Calculated properties

When Au$_{2}$ZnSnSeTe$_{3}$ in Cm, No. 8 is calculated with GGA-PBEsol, the lowest optical phonon at the zone centre (negative if imaginary) is 18.84 cm⁻¹.
When spinel CuGa2O4 in Fd-3m is calculated with PET-OMat-S (machine-learned potential), the lowest optical phonon at the zone centre (negative if imaginary) is 119.5 cm⁻¹.
We ran r2SCAN meta-GGA on Mg$_{3}$ZnTe$_{4}$ in P$\bar{4}$3m, No. 215 (+4.5% (111) biaxial strain) and found that its lowest optical phonon at the zone centre (negative if imaginary) is 62.21 cm⁻¹, its mean electronic relative permittivity is 5.621 and its long-wavelength refractive index (mean over directions) is 2.371.
When Ge$_{3}$S$_{2}$Se$_{3}$Te in P3m1, No. 156 is calculated with r2SCAN+rVV10, the lowest optical phonon at the zone centre (negative if imaginary) is -31.78 cm⁻¹.
We ran HSE03 on SrPt$_{2}$GaAl in I$\bar{4}$m2, No. 119 and found that its lowest optical phonon at the zone centre (negative if imaginary) is 93.57 cm⁻¹.
When CsKS in R$\bar{3}$m, No. 166 is calculated with r2SCAN meta-GGA, the lowest optical phonon at the zone centre (negative if imaginary) is 47.35 cm⁻¹, the mean electronic relative permittivity is 3.132, the long-wavelength refractive index (mean over directions) is 1.770 and the birefringence (extraordinary less ordinary index) is -0.022.
We ran r2SCAN+D3(BJ) on Li$_{2}$SiS$_{3}$ in Cmc2$_{1}$, No. 36 (under 8 GPa pressure) and found that its lowest optical phonon at the zone centre (negative if imaginary) is 80.95 cm⁻¹, its mean electronic relative permittivity is 4.447 and its long-wavelength refractive index (mean over directions) is 2.109.
When Fr$_{2}$CuAgTiS$_{4}$ in C222, No. 21 is calculated with r2SCAN meta-GGA, the lowest optical phonon at the zone centre (negative if imaginary) is 21.10 cm⁻¹.